Calculated properties

* tetragonal RuMnO4 (I41md): r²SCAN current spin polarization along the optimal direction 17 %, maximum altermagnetic spin splitting 0.68 eV, average altermagnetic spin splitting 0.147 eV, altermagnetic (AM) stabilisation energy ΔE = min(E_non-AM) − min(E_AM) 14.5 meV per magnetic atom
* tetragonal Be8Ni4Sc (I4/mmm), compare: mixture: RPBE RPBE equilibrium volume 9.96 Å^3/atom, RPBE formation energy -0.333 eV atom⁻¹
* rhombohedral TiGeNbTe4 (R3m): r²SCAN+rVV10 (remark: the magnetic order is undecided) net magnetization 0.14 μ_B/atom
* rhombohedral InAuZn2O4 (R-3m): HSE computed E_g^dir 2.39 eV, computed band gap with SOC 0.73 eV
* monoclinic AlBe3Mn12Nb8(001) surface (P2/m): r²SCAN γ_surf 2.33 J m⁻²
* monoclinic Mn3MoAs3 (C2/m): r²SCAN+rVV10 ρ 6.96 g/cm³, ΔE vs. competing phases 37 meV/atom, crystal binding energy relative to isolated atoms 4.01 eV atom⁻¹, density of states at the Fermi energy 0.44 per eV per atom
* hexagonal RhCo2Sb3 (P63/mmc): r²SCAN+rVV10 (remark: the magnetic order is undecided) maximum local magnetic moment 0.41 μB, saturation magnetization 0.00 T, abs((N_↑ − N_↓)/(N_↑ + N_↓)) at E_F 0.00 %, energetic preference for ferromagnetism over the lowest-lying alternative ordering -2 meV per magnetic atom
* orthorhombic cobalt diselenide (Pnma), spin polarisation off: r²SCAN ρ 6.90 g/cm³, crystal binding energy relative to isolated atoms 3.57 eV atom⁻¹, density of states at the Fermi energy 0.423 per eV per atom; vs experimental value: CoSe2 (trogtalite, Pa-3): density = 7.12 g/cm³ (calculated from X-ray cell)
* MoSiO5 (P21): r²SCAN+rVV10 atomic volume 13.7 Å^3/atom
* rhombohedral strontium dicarbide (R-3m): r²SCAN ρ 3.81 g/cm³, ΔE vs. competing phases 500 meV/atom, crystal binding energy relative to isolated atoms 5.32 eV atom⁻¹; vs experimental value: SrC2 (I4/mmm): density = 3.26 g/cm³ (X-ray density)
* tetragonal Bi4In3ZnLi (P-42m): r²SCAN+rVV10 ρ 7.08 g/cm³, ΔE vs. competing phases 28 meV/atom, crystal binding energy relative to isolated atoms 2.48 eV atom⁻¹, density of states at the Fermi energy 0.03 per eV per atom
* orthorhombic La4AsO2 (Pnma): r²SCAN+rVV10 (remark: the magnetic order is undecided) maximum local magnetic moment 0.18 μB, saturation magnetization 0.00 T, abs((N_↑ − N_↓)/(N_↑ + N_↓)) at E_F 0.00 %, energetic preference for ferromagnetism over the lowest-lying alternative ordering -2 meV per magnetic atom